Simulation summary

At the HSE06 ΔSCF on r²SCAN+rVV10 geometries level, a Cl atom (in Cl3Si; bonded to Si) of the adsorbed product of the step SiCl3* → SiCl2* + Cl* (earlier: Si2Cl6 dissociates at its bond to SiCl3; SiCl3 = trichlorosilyl) on bare monoclinic HfO2(-111) (coverage 0.76 per nm²) (remark: its lab check passed, but had no case like this; the product may have lower forms) shows a Cl 2p3/2 core-level binding energy (CLBE, from the surface's pre-adsorption vacuum level, aligned to one measured peak) of 204.29 eV.

According to CCSD(T)//ωB97X-D3(BJ), the gas-phase oxidative addition IrCl(CO)2 + CH3OH → IrH(CH3O)Cl(CO)2 (remark: the same calculation in ωB97M-V missed its lab check on transition metals' reaction enthalpies) has a H(products) − H(reactants) at 298 K of -34.1 kJ/mol.

At the LAK on r²SCAN geometries level, rutile GeO2 (P42/mnm) with a 2.08% W fraction on the Ge sublattice (7.5×10²⁰ cm⁻³) (periodic array of neutral dopants, at the undoped r2SCAN lattice, site symmetry mmm, no spin-orbit coupling) (remark: not checked against measurements; another form is close in energy, and other methods may prefer it) shows a computed average energy of the second-lowest in-gap majority-spin W d state, referenced to the valence band maximum of 2.81 eV, a computed bottom of the second-lowest majority-spin W d level in the gap (above the valence band edge) of 2.81 eV, a computed top of the second-lowest majority-spin W d level in the gap (above the valence band edge) of 2.82 eV, a fractional occupation of the second-lowest majority-channel W d level in the gap of 98 % and a share on W of the second-lowest majority-spin W d level in the gap of 70 %.

At the LDA + Kubo-Greenwood on PBEsol geometries level, randomly distributed C interstitials in cubic cobalt disilicide in Fm-3m (12.1 per 100 lattice sites, begun on the site that a DFT search chose, begun with parallel moments, atoms at rest, averaged over directions) (remark: not checked against measurements; the interstitials may not be on their most stable site; another site could change it twofold or more; many defects may have changed form on relaxing; some light atoms bonded to each other; not fully relaxed) shows a spin-resolved residual resistivity for spin aligned with the starting magnetization of 280 μΩ-cm and a residual electrical resistivity of the down-spin subband alone (initial moments taken as spin up) of 280 μΩ-cm.

At the PBE0-D3(BJ)//ωB97X-D3(BJ) level, an intermediate of the gas-phase protolysis Pt(CH3)3Cp + HI → Pt(CH3)2CpI + CH4 (singlet, whose only reacting bonds are the old Pt-C and the new H-C) (remark: not checked against measurements) shows an enthalpy minus the summed enthalpies of the isolated reactants, all at 298 K of 80.5 kJ/mol.

At the HSE06 on r²SCAN+rVV10 geometries level, beryllium-doped HfO2, antipolar orthorhombic phase (Pbca), 3.12% of cation sites doped, 1.56% of oxygen sites vacant as compensation (clamped to the polar phase's (111) plane at -2% biaxial strain, in its own lowest orientation, one quasi-random Hf31BeO63 cell) (remark: not checked against measurements) shows a highest occupied level relative to that of the polar Pca2_1 film, aligned at the anions of -0.05 eV and a lowest unoccupied level relative to that of the polar Pca21 film, aligned at the anions of -0.15 eV.

According to DD-PBE0 on HSE06 geometries, the (H(i)–N(O)) defect complex in cubic yttrium oxide (charge -1, spin 1/2, about C1 symmetry, nucleus: Y with 5 O at 2.24 to 2.39 Å, 1 N at 2.43 Å and 1 H at 2.53 Å, with the most spin) (remark: hardly checked against measurements for such a metal; this charge is never the stable one; the orbital term is left out, and may be large; the isotropic part lacks core polarization) has an isotropic HFCC of ⁸⁹Y of -30.3 MHz and a ⁸⁹Y uniaxial hyperfine constant (A∥ − a_iso)/2 of -3.74 MHz.

At the LAK on r²SCAN geometries level, a Ga atom (bonded to 4 O; 3.22 Å from the defect) at an O vacancy (charge +2; the missing O was bonded to 3 Ga; nearest metals Ga at 2.2 Å, Ga at 2.6 Å, Ga at 2.6 Å, Ga at 3.1 Å and Ga at 3.2 Å) in amorphous In-Ga oxide (In:Ga = 1:2) (remark: such values missed their lab check; a learned potential made the glass; includes a lasting rearrangement of the glass) shows a ⁷¹Ga NMR quadrupolar coupling parameter C_Q of 21.5 MHz.

At the transition-state theory with Eckart tunneling on ωB97M-V//ωB97X-D3(BJ) level, the exchange reaction WO(CH3)3F(g) + Al(CH3)3(g) → WO(CH3)4(g) + Al(CH3)2F(g) (remark: not checked against measurements; a lower saddle may exist; overstated, as the saddle lies below the reactants) shows a log10 k_HPL at 100 °C (k in cm³/molecule/s) of -12.1, a log10 k_HPL at 200 °C (k in cm³/molecule/s) of -12.8, a log10 k_HPL at 300 °C (k in cm³/molecule/s) of -13.2 and a log10 k_HPL at 400 °C (k in cm³/molecule/s) of -13.5.

At the HSE06 level, the (Sb(Sn)–Al(Sn)) defect complex in tetragonal rutile tin dioxide (charge +1, spin 1/2, about C1 symmetry, nucleus: Sn with 6 O at 2.03 to 2.22 Å, 2.22 Å from the atom with the most spin, the lower in isotropic coupling's size of 2 such) shows a Voronoi atomic spin population ρ of -0.006 electrons, a l = 0 projected spin population in the atom's PAW sphere of -0.003 electrons, a p-orbital spin population in the atom's PAW sphere of -0.006 electrons, a d-orbital spin population in the atom's PAW sphere of -0.002 electrons and an atomic f spin population ρ_f (PAW sphere) of 0.001 electrons.

According to DD-r²SCAN, B on Si's site next to C on N's site in beta-Si3N4 in P63/m (on the N site with 3 Si neighbours at a mean 1.73 Å, net spin 1 μB at charge +1 and 0 μB at charge 0) has a donor level (+/0) above E_v of 1.86 eV and a donor level (+/0) below E_c of 5.09 eV.

According to binary-encounter-Bethe (BEB) theory on Hartree-Fock orbitals with an ωB97M-V threshold, gaseous Ni(C2H4)(CO) (name: carbonyl(ethylene)nickel) (remark: not checked against measurements; its ionization threshold is unsure) has a total electron-impact ionization cross section Q_ion(8 eV) of 0.0758 Å², a total electron-impact ionization cross section Q_ion(10 eV) of 0.409 Å², a total electron-impact ionization cross section Q_ion(12 eV) of 0.813 Å² and a total electron-impact ionization cross section Q_ion(15 eV) of 1.65 Å².

According to r2SCAN, an In atom (bonded to 5 O; 3.86 Å from the defect) at an O vacancy holding two H (charge +2; as one H on metal and a hydroxyl; the missing O was bonded to 3 In; nearest metals In at 2.0 Å, In at 2.3 Å, In at 2.7 Å, Zn at 2.8 Å and In at 3.5 Å) in amorphous indium zinc oxide with an atomic In:Zn ratio of 5:1 (remark: not checked against measurements; a learned potential made the glass; without the cell's charged background, about 0.2 eV higher per unit of positive charge; with the core hole its sign may differ) has an In 1s XPS binding energy shift (initial-state approximation) referenced to the mean of all In sites in the defect-free film of 0.51 eV and an initial-state contribution to the In 1s binding energy shift, referenced to the same atom with no defect present of 0.14 eV.

At the HISS + transition-state theory with a kT/h prefactor level, a Si-centred dangling bond with mixed Si₂O back-bonding near SiO2 on Si-strained Si0.75Ge0.25(001) (0.7 Å into the Si0.75Ge0.25 from interface 2, total charge 0, reaction: Si-F → bare Si + F in a nearby bond) (remark: one path at one site in one model; a lower spin state wasn't relaxed; not checked against measurements) shows a decimal log of the forward reaction rate in 1/s at 125 °C of -25.9, a decimal log of the forward reaction rate in 1/s at 400 °C of -9.8, a log₁₀ of the backward reaction rate constant, s⁻¹, at 125 °C of 2.8 and a log₁₀ of the backward reaction rate constant, s⁻¹, at 400 °C of 7.2.

At the r2SCAN level, a Ga atom (bonded to 5 O; 3.93 Å from the defect) at interstitial H (charge -1; as a hydroxyl; nearest metals Ga at 2.5 Å, Ga at 2.5 Å, Ga at 2.7 Å, Ga at 3.2 Å and Ga at 3.2 Å) in amorphous Ga2O3 (remark: not checked against measurements; a learned potential made the glass; metals trap two of the electrons; without the cell's charged background, about 0.2 eV higher per unit of positive charge; with the core hole its sign may differ) shows a Ga 1s XPS binding energy shift (initial-state approximation) referenced to the mean of all Ga sites in the defect-free film of 0.13 eV and an initial-state contribution to the Ga 1s binding energy shift, referenced to the same atom with no defect present of 0.01 eV.

At the binary-encounter-Bethe (BEB) theory on G0W0 levels//ωB97X-D3(BJ) level, gaseous Si(GeH3)Cl3 (name: trichloro(germyl)silane) (remark: this method missed its lab check) shows a maximum total electron-impact ionization cross section of 17.6 Å².

At the LAK on r²SCAN geometries level, the 24 In atoms in amorphous indium zinc oxide with an atomic In:Zn ratio of 1:2 (defect-free, quenched sample 5) (remark: such values missed their lab check, which had only other elements; a learned potential made the glass) shows a mean absolute ¹¹⁵In quadrupolar coupling constant C_Q over all sites of 186 MHz, an average magnitude of C_Q(¹¹⁵In) for the 3 In atoms bonded to 4 O of 205 MHz, an average magnitude of C_Q(¹¹⁵In) for the 7 In atoms bonded to 5 O of 227 MHz and an average magnitude of C_Q(¹¹⁵In) for the 14 In atoms bonded to 6 O of 162 MHz.

According to r2SCAN, gallium diffusion via vacancies in cubic hafnium nitride in Fm-3m (on Hf's site, paired with a vacancy of Hf) (remark: not checked against measurements) has a solute–vacancy binding enthalpy at 0 K (positive when the pair is bound) of 0.25 eV.

At the r2SCAN level, an O atom (bonded to 1 In and 3 Zn; 3.16 Å from the defect) at an O vacancy (charge 0; the missing O was bonded to 1 In and 3 Zn; nearest metals Zn at 1.6 Å, Zn at 2.1 Å, Zn at 2.3 Å, In at 2.6 Å and Zn at 3.3 Å) in amorphous In-Zn oxide (In:Zn = 1:5) (remark: such values missed their lab check; a learned potential made the glass; the sign means little, as η is near 1) shows a ¹⁷O quadrupole coupling C_Q (eQV_zz/h) of 1.19 MHz and an asymmetry η_Q of the quadrupole coupling tensor of 0.95.

According to ωB97M-V//ωB97X-D3(BJ), the gas-phase dissociation Zr(OMe)4(SMe2)⁻ → Zr(OMe)3(SMe2)⁻ (as loosely held pieces) + OCH3 (remark: not checked against measurements; more diffuse functions might bind the anion more; the ion is at best metastable) has a ΔE_diss(0 K) of 3.97 eV.

According to r²SCAN+rVV10//rev-vdW-DF2, H loss from SiHI3* to give SiI3* and H* on the Si-terminated (10-11) facet of hexagonal-phase MoSi2 (remark: not checked against measurements; the surface itself rearranges; an adsorbate has partly split) has an energy change of the surface reaction, each species adsorbed on its own of -1.45 eV.

At the HSE06 ΔSCF on r²SCAN+rVV10 geometries level, a Cl atom (in Cl3Ti; bonded to Ti; Cl-Ti 2.19 Å) of the adsorbed product of the step TiCl4 → TiCl3* + Cl* on bare Ge(100) p(2×2) surface with tilted dimers (coverage 0.78 per nm²) (remark: not checked against measurements; the product may have lower forms; less sure, as electrons probably drifted into a level that the hole pulls down) shows a Cl 2p3/2 core-level shift (CLS) from the line of Cl bound to Ti in gas-phase TiCl4 of -2.14 eV.

According to transition-state theory with Eckart tunneling on CCSD(T)//ωB97X-D3(BJ), the protolytic elimination of HBr from Ti(NH2)Br3 + NH3 to form Ti(NH2)2Br2 in the gas phase (remark: the same calculation in ωB97M-V missed its lab check on rates; its basis overbinds saddles with such heavy atoms, so the barrier is probably too low) has a log10 k_HPL at 100 °C (k in cm³/molecule/s) of -22.6, a log10 k_HPL at 200 °C (k in cm³/molecule/s) of -20.8, a log10 k_HPL at 300 °C (k in cm³/molecule/s) of -19.5 and a log10 k_HPL at 400 °C (k in cm³/molecule/s) of -18.7.

According to HSE06 on r²SCAN geometries, an O atom (bonded to 2 Ga and 1 Zn; 3.70 Å from the defect) at interstitial H (charge +1; as a hydroxyl; nearest metals Ga at 2.4 Å, Zn at 2.5 Å, Zn at 2.5 Å, Ga at 2.6 Å and Ga at 2.8 Å) in amorphous gallium zinc oxide with an atomic Ga:Zn ratio of 5:1 (remark: such values missed their lab check; a learned potential made the glass) has a ¹⁷O quadrupole coupling C_Q (eQV_zz/h) of 5.37 MHz.